Calculated properties

Within HSE06, a neutral La vacancy in MgLa2Au3Ga4 (P-4m2) (30-atom cell, from the pure elements) (remark: doubtful: it includes the strain energy of another functional's geometry) is found to have a ΔE_f of 4.4 eV.